Calculated properties

HLE17 predicts that rhombohedral PtNa2I6 (R-3) has an electron effective mass of 1.63 m_e.

TASK predicts that orthorhombic Li3NbO4 (lithium orthoniobate) (Pmn21) has an electron effective mass of 4.53 m_e.

rVV10 gives monoclinic ordered Hf0.25Zr0.75S2 (P2/m) (remark: doubtful) an electron effective mass of 0.66 m_e.

r2SCAN+D3(BJ) predicts that rhombohedral ZrOHBr (R3m) (remark: doubtful) has an electron effective mass of 1.41 m_e.

DFT-LDA gives trigonal Sr3SeTe2 (P-3m1) (remark: doubtful) an electron effective mass of 0.33 m_e.

mBJ gives cubic SnTiSrBaO6 (F-43m) an electron effective mass of 0.50 m_e.

r2SCAN meta-GGA predicts that monoclinic Al4CdSb2As2Se (Pm) has an electron effective mass of 0.16 m_e.

r2SCAN+rVV10 predicts that Rb3NbS2Te2 (Fmm2) has an electron effective mass of 1.04 m_e.